Computed values

CsNbN2 (space group Fd-3m, No. 227) by PBE -> ρ_calc 4.71 g cm⁻³, energy above the lowest-energy combination of other phases 6 meV atom⁻¹, cohesive energy per atom 5.37 eV per atom